Computed values

Ho₃Cu₆Sn₅ (space group No. 71)
functional: r²SCAN
B_0: 96 GPa

Sr₃Ru₂O₉ (space group No. 2)
functional: r²SCAN
B_0: 66 GPa

MgGa2SiN4 (space group I-42m)
functional: r²SCAN
B_0: 194 GPa

KNbO(P2O7) (space group P21/c)
functional: r²SCAN
B_0: 33 GPa